Co2Sn2Ge in P-3m1 by hybrid DFT (HSE06) => formation energy 0.25 eV/atom
MgCdZn2O4 in P-42m by DFT (r2SCAN) => formation energy -1.79 eV/atom
Ta5VCN5 in P3m1 by BEEF-vdW => formation energy -0.92 eV/atom
Zr3AuZn2 in P4/mmm by hybrid DFT (HSE06) (remark: doubtful: it includes the strain energy of another functional's geometry) => formation energy -0.33 eV/atom
SrHSI in P63mc by RPA@r2SCAN => formation energy -1.53 eV/atom
BaSr3Zn2 in P4mm by hybrid DFT (HSE06) => formation energy -0.10 eV/atom
BaSr2Si6 in R-3 by DFT-PBEsol => formation energy -0.42 eV/atom
TiVMoSnS8 in P2/m by r2SCAN+rVV10 (remark: doubtful: it includes the strain energy of another functional's geometry) => formation energy -0.92 eV/atom
CuAl5 in P-3m1 by hybrid DFT (HSE06) => formation energy -0.04 eV/atom
LiTaPtZn in F-43m by DFT (r2SCAN) => formation energy -0.50 eV/atom
bismuth orthoniobate (BiNbO4) in Cmc21 by hybrid DFT (HSE06) => formation energy -2.12 eV/atom
Sc4CO in P2/m by optB86b-vdW (remark: doubtful: it includes the strain energy of another functional's geometry) => formation energy -1.34 eV/atom
Ni4GaAlSn2 in Pmmm by DFT-PBEsol => formation energy -0.25 eV/atom
In3GaPSb3 in Amm2 by rev-vdW-DF2 (remark: doubtful: it includes the strain energy of another functional's geometry) => formation energy -0.04 eV/atom
WPt2Al in P4/mmm by TM => formation energy -0.50 eV/atom
Cu2ScGaS4 in I-4 by DFT (r2SCAN) => formation energy -1.04 eV/atom
KLiHgS2 in I-4m2 by DFT (LDA) => formation energy -1.11 eV/atom
V3MoSe2Te6 in P3m1 by hybrid DFT (HSE06) (remark: doubtful: it includes the strain energy of another functional's geometry) => formation energy -0.52 eV/atom
Ba2AsCl in P4/mmm by DFT-PBEsol => formation energy -1.67 eV/atom
MnCoRuSn in Pmmm by RPA@PBEsol (remark: doubtful: it includes the strain energy of another functional's geometry) => formation energy -0.10 eV/atom
Mg2SeTe in P4/mmm by DFT (r2SCAN) => formation energy -1.16 eV/atom
NbSi4GeC4 in Cm by PET-OMat-S (machine-learned potential) => formation energy 0.14 eV/atom
Li2BaI4 in C2/m by PET-OMat-S (machine-learned potential) => formation energy -1.56 eV/atom
Na4OBrI in I4mm by SevenNet-l3i5 (machine-learned potential) => formation energy -1.41 eV/atom
Fe4Cu5 in I4/mmm by rVV10 (remark: doubtful: it includes the strain energy of another functional's geometry) => formation energy 0.16 eV/atom
Ag2Sb2SeS5 in Cm by mBEEF => formation energy 0.01 eV/atom
Cd5ZnSe4Te2 in Cm by DFT-PBEsol => formation energy -0.50 eV/atom
Na2ZnSnSeS3 in Cm by DFT-PBEsol => formation energy -0.76 eV/atom
Ga7P2As2Sb3 in R3m by hybrid DFT (HSE06) => formation energy -0.32 eV/atom
Ba2LaTaS6 in R-3 by DFT (r2SCAN) => formation energy -2.02 eV/atom
In3Ga2AlP6 in C222 by DFT (r2SCAN) => formation energy -0.46 eV/atom
In4GaN5 in Immm by DFT (r2SCAN) => formation energy 0.07 eV/atom